DFT (PBEsol) gives Sn7SSe5Te in R3m a cell volume per atom of 26.5 Å³/atom.